Relaxed structures from a DFT study of the ligand transfer O* + WOF4 → O-WOF3* + F*, which hands F to a top Si atom (originally bonded to 4 O) on amorphous SiO2 with 1.4 free OH per nm²

They can include metastable forms and reference structures, such as a clean host or a free molecule. Learned potentials proposed many of the starting structures, and made any amorphous part.

A slab (F4H8O59Si29W), relaxed in r2SCAN+rVV10 with the first 34 atoms held:
101
Lattice="12.0481 0 0 -0.1842 12.0409 0 0 0 25" pbc="T T F"
H 6.495 8.504 6
H 1.397 2.37 6.221
H 5.891 4.253 6.189
H 11.44 11.547 6.235
O 0.269 11.591 6.618
O 0.771 2.226 6.933
O 8.161 3.645 7.092
H 10.633 4.226 7.212
Si 6.606 3.958 7.436
Si 6.571 8.685 7.449
Si 0.771 0.764 7.654
O 7.192 10.182 7.744
H 2.94 4.14 7.884
Si 9.444 3.98 8.027
O 5.941 2.668 8.148
O 7.549 7.546 8.092
O 5.076 8.57 8.086
O 2.237 0.405 8.21
O 6.488 5.182 8.481
O 9.145 0.083 8.704
O 11.695 0.874 8.784
O 9.067 5.368 8.81
O 3.884 10.753 8.875
O 9.703 2.679 8.951
Si 7.654 6.183 8.968
Si 7.948 10.878 9.001
Si 3.326 0.06 9.347
Si 10.2 1.178 9.301
Si 4.285 9.267 9.312
O 8.806 9.659 9.647
O 2.968 8.441 9.835
O 6.863 11.426 10.101
O 5.329 9.28 10.562
O 2.308 11.819 10.685
Si 2.964 4.288 9.36
O 3.032 5.881 9.546
Si 5.34 2.511 9.635
O 4.486 1.143 9.654
O 4.329 3.701 10.002
O 1.736 3.626 10.211
O 6.598 2.668 10.64
O 7.4 6.404 10.555
Si 2.857 7.049 10.617
O 10.458 1.062 10.864
O 1.406 6.843 11.321
Si 9.126 9.533 11.272
O 9.185 3.23 11.575
O 4.1 7.125 11.669
O 10.548 10.162 11.711
Si 7.073 11.623 11.681
Si 7.731 2.528 11.762
Si 1.372 3.309 11.776
O 9.027 8.002 11.783
O 8.092 0.949 11.857
Si 10.46 2.261 11.94
O 11.818 3.118 11.903
Si 7.754 7.011 12.012
Si 5.059 8.42 11.956
O 7.977 10.35 12.083
Si 2.04 0.293 12.167
O 2.116 1.929 12.228
O 6.466 7.87 12.525
O 0.326 11.908 12.515
O 1.784 4.637 12.663
O 5.804 11.896 12.66
Si 1.224 6.17 12.789
O 4.325 9.38 13.022
Si 11.349 10.745 13.007
O 8.103 5.909 13.149
O 7.202 2.997 13.188
O 10.222 1.471 13.305
O 2.845 11.635 13.251
O 11.764 6.117 13.406
O 0.255 9.529 13.516
O 1.96 7.285 13.747
Si 3.631 10.443 14.026
O 10.258 11.245 14.156
Si 6.279 0.064 14.291
Si 9.35 0.461 14.256
O 7.705 11.67 14.349
Si 1.228 8.6 14.416
F 10.8 3.661 14.637
Si 7.545 2.647 14.739
Si 8.262 5.691 14.769
O 2.487 9.571 14.877
O 4.869 11.162 14.88
O 6.271 1.567 14.976
F 1.212 3.052 15.012
Si 11.378 6.439 14.96
O 9.79 6.224 15.141
O 8.82 1.73 15.212
O 7.873 4.167 15.273
H 7.206 7.555 15.41
O 0.099 7.842 15.395
O 7.212 6.612 15.584
O 0.064 5.347 15.994
O 11.472 1.369 16.111
W 11.755 3.033 16.109
H 0.739 5.719 16.571
F 10.368 3.61 17.191
F 0.857 3.273 17.543

A slab (F4H8O59Si29W), relaxed in r2SCAN+rVV10 with the first 34 atoms held:
101
Lattice="12.0481 0 0 -0.1842 12.0409 0 0 0 25" pbc="T T F"
H 6.495 8.504 6
H 1.397 2.37 6.221
H 5.891 4.253 6.189
H 11.44 11.547 6.235
O 0.269 11.591 6.618
O 0.771 2.226 6.933
O 8.161 3.645 7.092
H 10.633 4.226 7.212
Si 6.606 3.958 7.436
Si 6.571 8.685 7.449
Si 0.771 0.764 7.654
O 7.192 10.182 7.744
H 2.94 4.14 7.884
Si 9.444 3.98 8.027
O 5.941 2.668 8.148
O 7.549 7.546 8.092
O 5.076 8.57 8.086
O 2.237 0.405 8.21
O 6.488 5.182 8.481
O 9.145 0.083 8.704
O 11.695 0.874 8.784
O 9.067 5.368 8.81
O 3.884 10.753 8.875
O 9.703 2.679 8.951
Si 7.654 6.183 8.968
Si 7.948 10.878 9.001
Si 3.326 0.06 9.347
Si 10.2 1.178 9.301
Si 4.285 9.267 9.312
O 8.806 9.659 9.647
O 2.968 8.441 9.835
O 6.863 11.426 10.101
O 5.329 9.28 10.562
O 2.308 11.819 10.685
Si 3.087 4.291 9.359
O 3.166 5.883 9.526
O 4.477 1.134 9.639
Si 5.385 2.449 9.633
O 4.451 3.692 10.032
O 1.86 3.628 10.195
O 7.347 6.402 10.541
O 6.701 2.321 10.582
Si 2.864 7.032 10.597
O 10.366 1.068 10.88
O 1.389 6.751 11.211
Si 9.116 9.468 11.25
O 9.13 3.208 11.575
O 10.57 10.065 11.572
O 11.808 3.212 11.66
Si 1.377 3.336 11.722
O 4.072 7.127 11.684
Si 7.05 11.549 11.709
Si 7.718 2.479 11.8
O 8.988 7.949 11.764
Si 10.496 2.333 11.897
Si 7.686 7.001 12.007
Si 5.012 8.433 11.966
Si 1.969 0.293 12.137
O 7.978 10.302 12.077
O 8.166 0.861 12.24
O 2.032 1.931 12.229
O 0.244 11.905 12.369
O 6.426 7.897 12.525
O 5.751 11.866 12.614
O 1.727 4.63 12.666
Si 1.124 6.164 12.712
Si 11.265 10.756 12.87
O 4.237 9.397 12.995
O 6.971 3.069 13.06
O 7.979 5.872 13.117
O 2.705 11.613 13.25
O 10.383 1.699 13.343
O 11.647 6.101 13.27
O 1.824 7.335 13.617
O 0.112 9.607 13.57
O 10.035 11.362 13.775
Si 9.191 0.607 13.866
Si 3.483 10.409 14.017
Si 6.124 0.03 14.283
Si 1.07 8.576 14.387
O 7.539 11.574 14.44
Si 7.307 2.688 14.618
Si 8.134 5.674 14.743
O 4.687 11.187 14.847
O 6.081 1.577 14.854
O 8.616 1.777 14.878
Si 11.297 6.311 14.88
O 2.355 9.528 14.85
F 8.995 9.164 14.972
O 9.699 6.055 15.065
O 7.671 4.151 15.218
H 6.899 7.491 15.329
O -0.043 7.755 15.299
F 6.526 9.229 15.481
O 7.116 6.586 15.575
O 0.046 5.222 15.776
H 11.68 4.37 15.928
W 8.01 10.121 16.231
F 9.374 11.368 16.42
F 6.778 11.317 16.954
O 8.288 9.17 17.585

A slab (F4H8O59Si29W), relaxed in r2SCAN+rVV10 with the first 34 atoms held:
101
Lattice="12.0481 0 0 -0.1842 12.0409 0 0 0 25" pbc="T T F"
H 6.495 8.504 6
H 1.397 2.37 6.221
H 5.891 4.253 6.189
H 11.44 11.547 6.235
O 0.269 11.591 6.618
O 0.771 2.226 6.933
O 8.161 3.645 7.092
H 10.633 4.226 7.212
Si 6.606 3.958 7.436
Si 6.571 8.685 7.449
Si 0.771 0.764 7.654
O 7.192 10.182 7.744
H 2.94 4.14 7.884
Si 9.444 3.98 8.027
O 5.941 2.668 8.148
O 7.549 7.546 8.092
O 5.076 8.57 8.086
O 2.237 0.405 8.21
O 6.488 5.182 8.481
O 9.145 0.083 8.704
O 11.695 0.874 8.784
O 9.067 5.368 8.81
O 3.884 10.753 8.875
O 9.703 2.679 8.951
Si 7.654 6.183 8.968
Si 7.948 10.878 9.001
Si 3.326 0.06 9.347
Si 10.2 1.178 9.301
Si 4.285 9.267 9.312
O 8.806 9.659 9.647
O 2.968 8.441 9.835
O 6.863 11.426 10.101
O 5.329 9.28 10.562
O 2.308 11.819 10.685
Si 3.085 4.29 9.36
O 3.16 5.882 9.529
O 4.477 1.134 9.639
Si 5.385 2.448 9.634
O 4.451 3.693 10.032
O 1.86 3.626 10.197
O 7.347 6.402 10.541
O 6.701 2.321 10.582
Si 2.864 7.033 10.599
O 10.368 1.068 10.879
O 1.388 6.761 11.217
Si 9.115 9.466 11.249
O 9.13 3.206 11.578
O 10.57 10.063 11.57
O 11.807 3.213 11.659
Si 1.374 3.334 11.724
O 4.072 7.128 11.685
Si 7.051 11.548 11.709
Si 7.718 2.475 11.801
O 8.989 7.947 11.764
Si 10.496 2.331 11.899
Si 7.687 6.998 12.008
Si 5.015 8.433 11.966
Si 1.969 0.292 12.137
O 7.977 10.299 12.077
O 8.166 0.857 12.239
O 2.03 1.93 12.231
O 0.246 11.898 12.371
O 6.427 7.895 12.524
O 5.752 11.863 12.617
O 1.726 4.632 12.666
Si 1.122 6.165 12.712
Si 11.265 10.751 12.868
O 4.238 9.395 12.996
O 6.97 3.064 13.061
O 7.979 5.868 13.116
O 2.708 11.613 13.249
O 10.387 1.687 13.34
O 11.647 6.108 13.274
O 1.829 7.323 13.632
O 0.111 9.595 13.562
O 10.036 11.352 13.777
Si 9.199 0.604 13.868
Si 3.487 10.41 14.015
Si 6.127 0.029 14.286
Si 1.073 8.577 14.386
O 7.539 11.567 14.443
Si 7.313 2.685 14.619
Si 8.141 5.67 14.743
O 2.358 9.528 14.849
O 4.688 11.186 14.849
O 6.084 1.575 14.857
O 8.618 1.771 14.876
Si 11.296 6.312 14.882
F 8.995 9.162 14.983
O 9.7 6.075 15.056
O 7.674 4.149 15.216
H 6.919 7.491 15.338
O -0.029 7.756 15.316
F 6.527 9.225 15.494
O 7.115 6.578 15.572
O -0.044 5.146 15.757
W 8.011 10.128 16.237
H 0.735 5.371 16.267
F 9.374 11.374 16.42
F 6.774 11.322 16.957
O 8.291 9.184 17.596

A slab (F4H8O59Si29W), relaxed in r2SCAN+rVV10 with the first 34 atoms held:
101
Lattice="12.0481 0 0 -0.1842 12.0409 0 0 0 25" pbc="T T F"
H 6.495 8.504 6
H 1.397 2.37 6.221
H 5.891 4.253 6.189
H 11.44 11.547 6.235
O 0.269 11.591 6.618
O 0.771 2.226 6.933
O 8.161 3.645 7.092
H 10.633 4.226 7.212
Si 6.606 3.958 7.436
Si 6.571 8.685 7.449
Si 0.771 0.764 7.654
O 7.192 10.182 7.744
H 2.94 4.14 7.884
Si 9.444 3.98 8.027
O 5.941 2.668 8.148
O 7.549 7.546 8.092
O 5.076 8.57 8.086
O 2.237 0.405 8.21
O 6.488 5.182 8.481
O 9.145 0.083 8.704
O 11.695 0.874 8.784
O 9.067 5.368 8.81
O 3.884 10.753 8.875
O 9.703 2.679 8.951
Si 7.654 6.183 8.968
Si 7.948 10.878 9.001
Si 3.326 0.06 9.347
Si 10.2 1.178 9.301
Si 4.285 9.267 9.312
O 8.806 9.659 9.647
O 2.968 8.441 9.835
O 6.863 11.426 10.101
O 5.329 9.28 10.562
O 2.308 11.819 10.685
Si 3.039 4.289 9.377
O 4.465 1.147 9.641
Si 5.368 2.465 9.626
O 3.02 5.876 9.614
O 4.428 3.711 10.019
O 1.827 3.59 10.207
O 6.71 2.341 10.528
O 7.328 6.413 10.532
Si 2.822 7.067 10.663
O 10.397 1.072 10.88
Si 9.124 9.453 11.263
O 1.382 6.912 11.403
O 9.115 3.206 11.611
O 11.78 3.238 11.7
O 4.066 7.136 11.71
O 10.575 10.027 11.668
Si 7.069 11.548 11.7
Si 7.696 2.462 11.771
Si 1.354 3.356 11.752
O 8.973 7.927 11.778
Si 10.481 2.326 11.906
Si 5.023 8.437 11.95
Si 7.652 6.992 12.008
O 7.991 10.298 12.076
Si 2 0.299 12.153
O 8.171 0.866 12.17
O 1.979 1.934 12.246
O 6.426 7.921 12.523
O 0.326 11.787 12.481
O 5.766 11.844 12.603
O 1.762 4.676 12.65
Si 1.083 6.181 12.836
O 4.251 9.437 12.925
O 6.863 3.017 12.992
Si 11.26 10.716 12.985
O 7.825 5.816 13.093
O 2.868 11.744 13.228
O 11.601 5.884 13.295
O 10.384 1.659 13.353
O 0.027 9.527 13.76
Si 9.135 0.598 13.915
O 1.616 7.302 13.917
O 10.039 11.364 13.871
Si 3.616 10.5 13.95
Si 6.2 0.003 14.262
O 7.601 11.677 14.397
H 11.194 2.843 14.453
Si 7.132 2.668 14.567
Si 1.198 8.739 14.569
O 11.742 3.6 14.721
Si 11.144 5.086 14.659
Si 7.995 5.47 14.689
O 5.989 1.523 14.847
O 8.555 1.921 14.788
O 9.562 5.128 14.849
O 2.501 9.674 14.787
O 4.839 11.097 14.862
O 7.145 4.153 15.197
O 7.514 6.697 15.603
F 11.803 5.873 15.861
H 8.18 7.319 15.919
O 0.594 8.481 16.067
O 9.833 8.181 16.457
F 11.261 10.562 16.6
W 11.217 8.8 17.206
F 11.825 7.452 18.308
F 10.657 9.6 18.784

A slab (F4H8O59Si29W), relaxed in r2SCAN+rVV10 with the first 34 atoms held:
101
Lattice="12.0481 0 0 -0.1842 12.0409 0 0 0 25" pbc="T T F"
H 6.495 8.504 6
H 1.397 2.37 6.221
H 5.891 4.253 6.189
H 11.44 11.547 6.236
O 0.269 11.591 6.618
O 0.771 2.226 6.933
O 8.161 3.645 7.092
H 10.633 4.226 7.212
Si 6.606 3.958 7.436
Si 6.571 8.685 7.449
Si 0.771 0.764 7.654
O 7.192 10.182 7.744
H 2.94 4.14 7.884
Si 9.444 3.98 8.027
O 5.941 2.668 8.148
O 7.549 7.546 8.092
O 5.076 8.57 8.086
O 2.237 0.405 8.21
O 6.488 5.182 8.481
O 9.145 0.083 8.704
O 11.695 0.874 8.784
O 9.067 5.368 8.81
O 3.884 10.753 8.875
O 9.703 2.679 8.951
Si 7.654 6.183 8.968
Si 7.948 10.878 9.001
Si 3.326 0.06 9.347
Si 10.2 1.178 9.301
Si 4.285 9.267 9.312
O 8.806 9.659 9.647
O 2.968 8.441 9.835
O 6.863 11.426 10.101
O 5.329 9.28 10.562
O 2.308 11.819 10.685
Si 2.947 4.3 9.366
O 4.471 1.153 9.649
Si 5.324 2.517 9.628
O 2.967 5.889 9.585
O 4.32 3.716 9.993
O 1.724 3.635 10.221
O 7.339 6.42 10.535
O 6.571 2.642 10.643
Si 2.837 7.067 10.654
O 10.478 1.101 10.875
Si 9.118 9.486 11.294
O 1.417 6.929 11.419
O 9.133 3.256 11.535
Si 7.716 2.498 11.745
O 4.093 7.124 11.689
Si 7.092 11.606 11.674
O 8.126 0.927 11.831
Si 1.33 3.356 11.784
O 8.976 7.947 11.792
O 10.538 10.077 11.825
Si 10.431 2.329 11.927
O 11.77 3.212 11.888
Si 5.041 8.431 11.939
Si 7.662 7 12.008
O 7.974 10.326 12.082
Si 2.031 0.303 12.163
O 2.014 1.942 12.236
O 6.436 7.921 12.53
O 0.365 11.794 12.551
O 5.807 11.886 12.626
O 1.749 4.674 12.691
Si 1.113 6.196 12.838
O 4.277 9.435 12.917
O 7.805 5.811 13.096
Si 11.323 10.72 13.112
O 7.18 2.906 13.183
O 11.585 5.989 13.168
O 2.92 11.754 13.232
O 10.194 1.64 13.35
O 0.126 9.529 13.835
O 1.659 7.286 13.947
Si 3.688 10.515 13.946
Si 9.32 0.575 14.246
O 10.254 11.391 14.185
Si 6.283 0.015 14.254
O 7.716 11.723 14.301
Si 1.301 8.734 14.614
O 9.6 5.03 14.743
Si 8.017 5.398 14.662
Si 10.94 5.907 14.653
Si 7.352 2.568 14.761
O 2.598 9.682 14.813
O 4.929 11.094 14.855
O 6.137 1.478 14.974
F 10.527 7.387 15.053
O 8.721 1.792 15.235
O 7.271 4.085 15.332
O 7.567 6.692 15.514
O 0.042 5.326 15.623
O 0.797 8.442 16.144
H 7.441 6.605 16.46
H 11.932 5.352 16.571
F 10.679 9.553 17.002
W -0.061 8.489 17.775
O 11.306 6.952 17.948
F 1.597 8.371 18.596
F 11.506 9.401 19.323

A slab (F4H8O59Si29W), relaxed in r2SCAN+rVV10 with the first 34 atoms held:
101
Lattice="12.0481 0 0 -0.1842 12.0409 0 0 0 25" pbc="T T F"
H 6.495 8.504 6
H 1.397 2.37 6.221
H 5.891 4.253 6.189
H 11.44 11.547 6.235
O 0.269 11.591 6.618
O 0.771 2.226 6.933
O 8.161 3.645 7.092
H 10.633 4.226 7.212
Si 6.606 3.958 7.436
Si 6.571 8.685 7.449
Si 0.771 0.764 7.654
O 7.192 10.182 7.744
H 2.94 4.14 7.884
Si 9.444 3.98 8.027
O 5.941 2.668 8.148
O 7.549 7.546 8.092
O 5.076 8.57 8.086
O 2.237 0.405 8.21
O 6.488 5.182 8.481
O 9.145 0.083 8.704
O 11.695 0.874 8.784
O 9.067 5.368 8.81
O 3.884 10.753 8.875
O 9.703 2.679 8.951
Si 7.654 6.183 8.968
Si 7.948 10.878 9.001
Si 3.326 0.06 9.347
Si 10.2 1.178 9.301
Si 4.285 9.267 9.312
O 8.806 9.659 9.647
O 2.968 8.441 9.835
O 6.863 11.426 10.101
O 5.329 9.28 10.562
O 2.308 11.819 10.685
Si 3.037 4.29 9.377
O 4.465 1.147 9.641
Si 5.367 2.466 9.626
O 3.017 5.877 9.612
O 4.427 3.712 10.018
O 1.825 3.59 10.207
O 6.707 2.347 10.533
O 7.333 6.412 10.534
Si 2.82 7.066 10.663
O 10.393 1.069 10.88
Si 9.122 9.456 11.261
O 1.379 6.912 11.402
O 9.118 3.204 11.61
O 11.786 3.224 11.704
O 4.067 7.134 11.707
O 10.572 10.044 11.659
Si 7.066 11.549 11.7
Si 7.698 2.462 11.774
Si 1.358 3.356 11.754
O 8.977 7.932 11.776
Si 10.481 2.321 11.909
Si 5.024 8.435 11.95
Si 7.66 6.993 12.009
O 7.99 10.3 12.077
Si 2.004 0.305 12.151
O 8.167 0.866 12.168
O 1.999 1.94 12.247
O 6.429 7.92 12.523
O 0.316 11.819 12.461
O 1.764 4.678 12.648
O 5.762 11.84 12.603
Si 1.078 6.18 12.835
O 4.248 9.43 12.929
O 6.874 3.018 13
Si 11.262 10.739 12.964
O 7.846 5.829 13.101
O 2.852 11.727 13.233
O 11.601 5.879 13.301
O 10.376 1.649 13.352
O 0.043 9.568 13.748
Si 9.133 0.592 13.926
O 1.611 7.308 13.909
O 10.053 11.359 13.893
Si 3.611 10.49 13.958
Si 6.014 12.038 14.262
O 7.6 11.669 14.39
H 11.203 2.836 14.46
Si 7.135 2.662 14.576
Si 1.193 8.741 14.563
O 11.76 3.591 14.707
Si 11.15 5.075 14.666
Si 8.005 5.453 14.694
O 5.991 1.516 14.846
O 8.555 1.909 14.803
O 9.565 5.08 14.843
O 2.503 9.66 14.803
O 4.837 11.092 14.862
O 7.145 4.146 15.207
F 10.049 8.018 15.43
O 7.505 6.654 15.638
H 8.02 7.466 15.633
F 11.811 5.845 15.876
O 0.501 8.502 16.026
F 9.342 9.995 16.71
W 10.921 9.012 16.776
F 11.691 10.606 17.317
O 10.794 8.087 18.167

A slab (F4H8O59Si29W), relaxed in r2SCAN+rVV10 with the first 34 atoms held:
101
Lattice="12.0481 0 0 -0.1842 12.0409 0 0 0 25" pbc="T T F"
H 6.495 8.504 6
H 1.397 2.37 6.221
H 5.891 4.253 6.189
H 11.44 11.547 6.236
O 0.269 11.591 6.618
O 0.771 2.226 6.933
O 8.161 3.645 7.092
H 10.633 4.226 7.212
Si 6.606 3.958 7.436
Si 6.571 8.685 7.449
Si 0.771 0.764 7.654
O 7.192 10.182 7.744
H 2.94 4.14 7.884
Si 9.444 3.98 8.027
O 5.941 2.668 8.148
O 7.549 7.546 8.092
O 5.076 8.57 8.086
O 2.237 0.405 8.21
O 6.488 5.182 8.481
O 9.145 0.083 8.704
O 11.695 0.874 8.784
O 9.067 5.368 8.81
O 3.884 10.753 8.875
O 9.703 2.679 8.951
Si 7.654 6.183 8.968
Si 7.948 10.878 9.001
Si 3.326 0.06 9.347
Si 10.2 1.178 9.301
Si 4.285 9.267 9.312
O 8.806 9.659 9.647
O 2.968 8.441 9.835
O 6.863 11.426 10.101
O 5.329 9.28 10.562
O 2.308 11.819 10.685
Si 2.952 4.299 9.366
O 4.472 1.151 9.648
Si 5.326 2.514 9.627
O 2.978 5.888 9.58
O 4.325 3.714 9.995
O 1.728 3.636 10.221
O 7.341 6.418 10.538
O 6.582 2.627 10.631
Si 2.844 7.065 10.65
O 10.473 1.099 10.875
Si 9.115 9.487 11.291
O 1.423 6.924 11.414
O 9.134 3.25 11.541
Si 7.715 2.493 11.746
O 4.099 7.121 11.685
Si 7.087 11.602 11.676
Si 1.334 3.354 11.784
O 8.976 7.949 11.796
O 10.534 10.084 11.811
O 8.125 0.921 11.851
Si 10.434 2.325 11.93
O 11.774 3.207 11.885
Si 5.041 8.432 11.94
Si 7.663 6.996 12.011
O 7.969 10.322 12.082
Si 2.029 0.302 12.163
O 2.02 1.941 12.235
O 6.438 7.923 12.534
O 0.359 11.802 12.544
O 5.801 11.879 12.625
O 1.754 4.671 12.691
Si 1.118 6.192 12.832
O 4.273 9.429 12.922
O 7.813 5.829 13.118
O 11.587 5.983 13.146
Si 11.317 10.726 13.099
O 7.156 2.913 13.169
O 2.912 11.746 13.233
O 10.205 1.632 13.352
O 0.118 9.527 13.811
O 1.653 7.287 13.94
Si 3.679 10.509 13.951
Si 9.307 0.574 14.237
O 10.239 11.381 14.173
Si 6.273 0.013 14.255
O 7.705 11.713 14.31
Si 10.936 5.878 14.625
Si 1.287 8.732 14.603
Si 7.331 2.578 14.749
O 9.623 4.962 14.691
Si 8.047 5.385 14.684
O 2.586 9.673 14.814
O 4.922 11.088 14.856
O 6.122 1.481 14.961
F 10.441 7.351 15.002
O 8.702 1.798 15.21
O 7.256 4.093 15.317
O 0.047 5.369 15.615
H 8.085 7.441 15.57
O 7.664 6.586 15.689
O 0.742 8.45 16.124
H -0.055 5.511 16.561
O 10.243 9.412 17.022
W 11.737 8.886 17.58
F 0.622 10.485 17.719
F 11.471 7.044 17.845
F 11.714 8.946 19.436
